Calculated properties

With ωB97X-D3(BJ), we obtain for the gas-phase transition structure for abstraction by H from SiH2I2, forming SiHI2 and H2 (doublet reaction channel) a bond-breaking Si···H distance of 1.54 Å, a Mayer bond order of the scissile silicon–hydrogen bond of 0.79, a forming H-H bond distance of 1.30 Å and a Mayer bond-order index for the developing H-H bond of 0.14.
With r2SCAN+rVV10//rev-vdW-DF2, we obtain for the reaction Mo(CO)3* → Mo(CO)2* + CO* on Si-terminated Mo3Si(110) (remark: the same calculation in rev-vdW-DF2 missed its lab check; an earlier saddle may be higher) an activation energy from the adsorbed reactant of 0.54 eV.
Calculations on the Mo-Mo contact between bcc (110) faces with interfacial H at 7.1 at/nm² (sequence from the lowest layer up, close-packed atomic rows parallel to each other) with PBEsol + Landauer transport (remark: the same calculation in r2SCAN missed its lab check on sharp joins of pure metals; an idealized interface) yield a resistance-area product of 0.228 fΩ m², a mean electron reflectance of 21.4 % and a ballistic Landauer conductance per unit area of 0.9379 ×10¹⁵ S/m².
Calculations on the reactant complex of the gas-phase insertion WCl5 + SiF2 → W(SiClF2)Cl4 (doublet) with ωB97X-D3(BJ) yield a ΔS with respect to the free reactants at 298 K and 1 bar of -160.1 J/(mol K), an additional inter-reactant W–F bond distance of 2.18 Å, a W-F Mayer bond order (extra bond between the reactants) of 0.30, a sum of Hirshfeld charges on the atoms of the first reactant of 0.06 e and a fragment spin population of reactant 1 of 0.97.